Simulation summary

According to WC, the (100) surface of HfSnSe2Te2 in C2/m (6.2 Å film) has a specific surface energy of 0.07 J/m2.
At the r²SCAN+D3(BJ) level, Ag2HgSnS2Te2 in C2, #5 shows a calculated energy separation between the highest filled and lowest empty states of 0.133 eV.
According to PBEsol, the (100) surface of Hf2Ni2Sn in P42/mnm (14.0 Å film) has a calculated band gap E_g of 0.00 eV.
According to HSE06, a Cr dopant on an Ag site (Cr_Ag) in silver tetracyanoborate in P-43m, #215 (substitution level 1/4) has a calculated maximum gap around the Fermi energy of 3.070 eV, a calculated energy separation between the highest filled and lowest empty states of 3.070 eV, a total spin magnetic moment of the cell of 5 Bohr magnetons and a largest local spin magnetic moment μ_spin of 3.615 Bohr magnetons.